{"formula": "HfZr2C3", "case": "(10-10) film, about 11 Å thick ({211} on the underlying cubic axes), with B for the outermost C", "xc": "PBEsol", "average distance from each atom to its closest neighbor [Å]": 2.244, "thickness between the outermost atoms [Å]": 11.50, "substituent–host nearest-neighbor distance in the film [Å]": 2.316}
{"formula": "Mg4Ag3Ge", "sg": "R-3m", "case": "(11-20) surface, 7.0 Å film", "xc": "r2SCAN", "average distance from each atom to its closest neighbor [Å]": 2.803, "vertical distance between the film's topmost and bottommost nuclei [Å]": 4.775, "minimum interatomic distance [Å]": 2.739}
{"formula": "ZrGaSe", "sg": "P4/nmm", "case": "(100) surface, 9.1 Å film", "xc": "r2SCAN", "average distance from each atom to its closest neighbor [Å]": 2.655, "vertical distance between the film's topmost and bottommost nuclei [Å]": 7.751, "minimum interatomic distance [Å]": 2.534}
{"formula": "Cd1 K1 Sn1 Te4 Tl1", "sg": "I222, No. 23", "case": "(010) slab, thickness t = 16.8 Å", "xc": "HSE06", "average distance from each atom to its closest neighbor [Å]": 2.976, "vertical distance between the film's topmost and bottommost nuclei [Å]": 15.99, "minimum interatomic distance [Å]": 2.746}
{"formula": "Mg1 Rh4 Sb2 Y1", "sg": "R-3m, No. 166", "case": "(11-20) slab, thickness t = 11.1 Å", "xc": "r2SCAN", "average distance from each atom to its closest neighbor [Å]": 2.646, "vertical distance between the film's topmost and bottommost nuclei [Å]": 9.093, "minimum interatomic distance [Å]": 2.408}
{"formula": "AgAuPdSn", "sg": "P3m1", "case": "(11-20) surface, 6.2 Å film", "xc": "r2SCAN", "average distance from each atom to its closest neighbor [Å]": 2.637, "vertical distance between the film's topmost and bottommost nuclei [Å]": 5.268, "minimum interatomic distance [Å]": 2.559}
{"formula": "Au1 Ca1 In1 Mg1", "sg": "C2/m, No. 12", "case": "(110) slab, thickness t = 4.1 Å", "xc": "r2SCAN", "average distance from each atom to its closest neighbor [Å]": 2.737, "vertical distance between the film's topmost and bottommost nuclei [Å]": 2.921, "minimum interatomic distance [Å]": 2.620}
{"formula": "As1 Nb1 Ni1", "case": "(100)-oriented film, thickness of about 9 Å, with substitution of the outermost As by P", "xc": "PBEsol", "average distance from each atom to its closest neighbor [Å]": 2.381, "thickness between the outermost atoms [Å]": 8.539, "substituent–host nearest-neighbor distance in the film [Å]": 2.160}
{"formula": "C1 Ge11", "sg": "C2, No. 5", "case": "(100) slab, thickness t = 12.2 Å", "xc": "r2SCAN", "average distance from each atom to its closest neighbor [Å]": 2.307, "vertical distance between the film's topmost and bottommost nuclei [Å]": 10.63, "minimum interatomic distance [Å]": 1.999}
{"formula": "ZrTa2Si2", "sg": "P4/mbm", "case": "(101) surface, 9.3 Å film", "xc": "r2SCAN", "average distance from each atom to its closest neighbor [Å]": 2.559, "vertical distance between the film's topmost and bottommost nuclei [Å]": 8.516, "minimum interatomic distance [Å]": 2.405}
{"formula": "CuAl2-type FeGe₂", "case": "(100) slab, thickness t = 5.8 Å", "xc": "r2SCAN", "average distance from each atom to its closest neighbor [Å]": 2.464, "vertical distance between the film's topmost and bottommost nuclei [Å]": 4.329, "minimum interatomic distance [Å]": 2.429}
{"formula": "Co1 Rh2 Se6", "sg": "C2/m, No. 12", "case": "(100) slab, thickness t = 9.1 Å", "xc": "r2SCAN", "average distance from each atom to its closest neighbor [Å]": 2.418, "vertical distance between the film's topmost and bottommost nuclei [Å]": 7.664, "minimum interatomic distance [Å]": 2.395}